Computed values

zincblende GeSi [#216], lanthanum atom occupying a germanium lattice site, ordered model, q = -1, La relaxed off-site, interstitial–vacancy-like geometry / HSE06 (remark: from a small supercell, whose images affect the defect strongly; rough, as an atom is too loosely held to be harmonic) / La self-force constant along the softest principal axis 4.7 eV/Å² / on-site IFC of La (intermediate axis) 5.6 eV/Å² / largest eigenvalue of the on-site force-constant matrix of La 13.3 eV/Å²